DD-PBE0 on HSE06 geometries gives an O vacancy defect adjacent to a Ba atom occupying a Hf lattice site (v_O–Ba_Hf) in baddeleyite-type hafnium oxide (charge -1, spin 1/2, on the O site with 3 Hf at a mean 2.08 Å, about C1 symmetry, nucleus: Ba with 8 O at 2.38 to 3.37 Å, part of the defect, 3.54 Å from the atom with the most spin) a Ba-137 NQCC of -122 MHz and an integrated spin magnetization in the atom's Voronoi volume of 0.168 electrons.